Computed values

ScAgAs2 in No. 129; r2SCAN; electric field gradient Vzz at Sc 1.67 ×10²¹ V/m²; EFG asymmetry parameter η at the Sc site 0.00; magnitude of the Sc quadrupole coupling constant 8.90 MHz; highest Sc NQR frequency 1.91 MHz; electric field gradient Vzz at Ag 1.59 ×10²¹ V/m²; EFG asymmetry parameter η at the Ag site 0.00
ordered HfIn0.5Al0.5 in No. 123; r2SCAN; DOS at the Fermi level 0.68 per eV per atom
Sc3ZrP4 in No. 65; r2SCAN; K0 113 GPa
AgSnGe2Se4 in Fmm2; r2SCAN; DOS at the Fermi level 0.31 per eV per atom
K2CuNbSe4 in No. 70; r²SCAN+rVV10; electric field gradient Vzz at K 0.52 ×10²¹ V/m²; EFG asymmetry parameter η at the K site 0.62; magnitude of the K quadrupole coupling constant 0.760 MHz; highest K NQR frequency 0.404 MHz; electric field gradient Vzz at Cu -1.37 ×10²¹ V/m²; EFG asymmetry parameter η at the Cu site 0.51
CuAgAu4 in No. 65; r2SCAN; Drude plasma energy ħΩ_p 8.09 eV; rms electron group velocity at EF 12.6 ×10⁵ m/s; electrical resistivity times electron MFP 9.66 ×10⁻¹⁶ Ω m²; smallest intraband plasma frequency 7.87 eV; largest principal plasma frequency 8.48 eV; ρλ product along the best axis 8.94 ×10⁻¹⁶ Ω m²
Ba3CdTa2O9 in No. 164; r2SCAN; per-atom electron population of the occupied O(2p) states 5.1; normalized first moment of the occupied O 2p projected density of states about the VBM -1.80 eV
CaIn8 in No. 139; r2SCAN (remark: elastically unstable); volumetric mass density 6.71 g/cc
Zr3Pd2Zn in No. 99; r2SCAN; mean atoms-in-molecules (AIM) basin volume for Zr 16.9 Å3; mean atoms-in-molecules (AIM) basin volume for Pd 21.8 Å3; mean atoms-in-molecules (AIM) basin volume for Zn 15.8 Å3
Sc4SiAsTe2 in No. 10; r2SCAN; real part of the relative permittivity at 633 nm 5.8; ε2 at 633 nm 13
TbB3O6 in No. 60; r2SCAN (remark: 4f levels left out); convex hull distance ΔE_hull 26 meV/atom; volumetric mass density 4.88 g/cc
SrVF7 in No. 11; r²SCAN shifted to the HSE06 gap; refractive index in the long-wavelength limit 1.73; electronic contribution to the dielectric constant 2.98; refractive index at 589 nm 1.76; long-wavelength birefringence 0.013; birefringence at 589 nm 0.015; V-number 28
Rh2Pd2Pt3 in No. 12; r2SCAN; shear modulus 87.7 GPa; modulus of elasticity in tension 233 GPa; transverse contraction ratio 0.33; volumetric mass density 16.1 g/cc; hydrostatic bulk modulus 223 GPa; AU 0.64
TlInGeCl6 in P312; r²SCAN+rVV10 shifted to the HSE06 gap; refractive index in the long-wavelength limit 1.94; electronic contribution to the dielectric constant 3.75; refractive index at 589 nm 2.00; long-wavelength birefringence 0.011; birefringence at 589 nm 0.011; V-number 21
C7H4Cu2N6 in No. 19; r²SCAN+rVV10; c-axis hole effective mass 13 m_0; hole effective mass along the b axis 15 m_0
BaHgSnS4 in No. 34; r²SCAN+rVV10; formation energy -1.05 eV per atom